When Cr1 F4 Na1 (space group P21/c) is calculated with r²SCAN+U, the largest atomic moment is 2.35 μB, the magnetisation is 0.00 T and the lead of parallel spins over the best other order is -3 meV per magnetic atom.
We ran DFT-r2SCAN on B4 Ti3 Zn1 (space group P-6m2) and found that its density is 4.91 g/cm³, its energy above competing phases is 66 meV/atom, its cohesive energy is 5.88 eV/atom and its states at Fermi level is 0.29 per eV per atom.
When Sb vacancy in RbBa4Sb3O (space group I4/mcm) is calculated with the study of a defect in HSE06 (with r²SCAN+rVV10's lattice and size correction), the defect's acceptor level by HSE06, above the valence-band top is 1.19 eV, the distance of the Sb vacancy's deepest level from a band edge, by HSE06 is 0.37 eV and the defect's donor level by HSE06, below the conduction-band bottom is 0.37 eV.
When the point defect F_i in Ca3 O12 Sr1 Ti4 (space group Pm) is calculated with the study of a defect (r²SCAN, against HSE06's band edges), the defect's formation energy in mid-gap, under the growth that favours it is 2.62 eV and the mid-gap cost of interstitial F from its element is -0.70 eV.
When Ag8 Al7 Ca1 Te16 (space group I-4) is calculated with HSEsol, the magnetic moment is 0.0 μB per atom.
We ran DFT-r2SCAN on F40 Lu1 Mg8 Sb7 (space group P1) (NSP calculation) and found that its density is 4.32 g/cm³ and its cohesive energy is 4.42 eV/atom.
We ran DFT-r2SCAN on the point defect F_i in C5 Nb2 Ta4 (space group C2/m) and found that its binding energy of one added F atom is 2.15 eV, its volume that one added F atom takes up is 7.1 Å³ and its change of the cell's net moment with one F atom added is 0.00 μB.
We ran r²SCAN+rVV10 on Zr2Ag (space group I4/mmm) and found that its density is 7.63 g/cm³, its energy above competing phases is -13 meV/atom, its cohesive energy is 5.14 eV/atom and its states at Fermi level is 0.52 per eV per atom.